r²SCAN run on K2ThF6 [Immm] finished: energy separation between the two highest valence bands = 0.00 eV
r²SCAN run on NbV2Rh3 [P4/mmm] finished: 400–700 nm absorption cross section per volume of a sphere in water in the small-particle limit = 8.5 μm²/μm³, 700–1350 nm absorption cross section per volume of a sphere in water in the small-particle limit = 3.5 μm²/μm³